Computed values

Calculations on trigonal TiAlAs2 in P3m1 with r²SCAN+rVV10 yield a mass per unit volume of 4.70 g cm⁻³, a formation energy ΔE_cp relative to the most competing phases of 74 meV atom⁻¹, a cohesive energy of 4.47 eV/atom and a Fermi-level density of states of 0.31 per eV per atom.

Calculations on monoclinic Sc2V3Sb4 in Cm with r²SCAN+rVV10 yield a mass per unit volume of 6.15 g cm⁻³, a formation energy ΔE_cp relative to the most competing phases of 53 meV atom⁻¹, a cohesive energy of 4.43 eV/atom and a Fermi-level density of states of 0.32 per eV per atom.

With r2SCAN meta-GGA, we obtain for monoclinic Hf2Cu7 in C2/m (spin polarisation off) a mass per unit volume of 10.95 g cm⁻³, a cohesive energy of 4.61 eV/atom and a Fermi-level density of states of 0.555 per eV per atom.

Calculations on tetragonal Cu4O3 in I4_1/amd with r²SCAN+rVV10 yield a mass per unit volume of 6.13 g cm⁻³ and a cohesive energy of 4.24 eV/atom. In experiments on it, the density is 6.04 g/cm³ (paramelaconite, tetragonal).

Calculations on tetragonal LaCr3 in P4/nmm with r2SCAN meta-GGA yield a mass per unit volume of 6.04 g cm⁻³, a formation energy ΔE_cp relative to the most competing phases of 51 meV atom⁻¹, a cohesive energy of 3.55 eV/atom and a Fermi-level density of states of 0.45 per eV per atom.

Calculations on hexagonal Ba3MoS6 in P6_3/mmc with r2SCAN meta-GGA yield a mass per unit volume of 3.81 g cm⁻³, a formation energy ΔE_cp relative to the most competing phases of 297 meV atom⁻¹, a cohesive energy of 4.42 eV/atom and a Fermi-level density of states of 0.11 per eV per atom.

Calculations on rhombohedral C3Sb4 in R-3m with r²SCAN+rVV10 yield a mass per unit volume of 5.07 g cm⁻³, a formation energy ΔE_cp relative to the most competing phases of 50 meV atom⁻¹, a cohesive energy of 4.85 eV/atom and a Fermi-level density of states of 0.08 per eV per atom.

Calculations on triclinic Ta3SiBi2 in P-1 with r²SCAN+rVV10 yield a mass per unit volume of 12.31 g cm⁻³, a formation energy ΔE_cp relative to the most competing phases of 64 meV atom⁻¹, a cohesive energy of 6.08 eV/atom and a Fermi-level density of states of 0.36 per eV per atom.

Calculations on cubic palladium(II) oxide (PdO) in Fm-3m with r2SCAN meta-GGA yield a mass per unit volume of 8.87 g cm⁻³ and a cohesive energy of 3.64 eV/atom. In experiments on PdO (P42/mmc), the cohesive energy is 741 kJ/mol (heats of formation). In experiments on PdO (tetragonal, P42/mmc), the density is 8.3 g/cm³ (298 K).

With r²SCAN+rVV10, we obtain for trigonal YbYI5 in P-3 a mass per unit volume of 5.20 g cm⁻³, a formation energy ΔE_cp relative to the most competing phases of 1 meV atom⁻¹ and a cohesive energy of 3.65 eV/atom.

With r²SCAN+rVV10, we obtain for triclinic Y2NbS5 in P-1 a mass per unit volume of 4.25 g cm⁻³, a formation energy ΔE_cp relative to the most competing phases of 73 meV atom⁻¹, a cohesive energy of 5.76 eV/atom and a Fermi-level density of states of 0.19 per eV per atom.

With r²SCAN+rVV10, we obtain for triclinic Cu2AgP2 in P1 a mass per unit volume of 6.42 g cm⁻³, a formation energy ΔE_cp relative to the most competing phases of 87 meV atom⁻¹, a cohesive energy of 3.73 eV/atom and a Fermi-level density of states of 0.12 per eV per atom.

Calculations on cubic FePd7Be8 in I4_132 with r2SCAN meta-GGA yield a mass per unit volume of 8.28 g cm⁻³, a formation energy ΔE_cp relative to the most competing phases of 37 meV atom⁻¹, a cohesive energy of 4.47 eV/atom and a Fermi-level density of states of 0.27 per eV per atom.

Calculations on hexagonal TaNb3N4 in P-6 with r2SCAN meta-GGA yield a mass per unit volume of 9.37 g cm⁻³, a formation energy ΔE_cp relative to the most competing phases of -2 meV atom⁻¹, a cohesive energy of 7.15 eV/atom and a Fermi-level density of states of 0.11 per eV per atom.

With r²SCAN+rVV10, we obtain for trigonal NiTiTe4 in P-3m1 a mass per unit volume of 6.82 g cm⁻³, a formation energy ΔE_cp relative to the most competing phases of 3 meV atom⁻¹, a cohesive energy of 3.84 eV/atom and a Fermi-level density of states of 0.49 per eV per atom.

Calculations on tetragonal strontium carbide (SrC2) in I4/mcm with r2SCAN meta-GGA yield a mass per unit volume of 3.57 g cm⁻³, a formation energy ΔE_cp relative to the most competing phases of 262 meV atom⁻¹ and a cohesive energy of 5.56 eV/atom. In experiments on SrC2 (tetragonal, I4/mmm), the density is 3.2 g/cm³.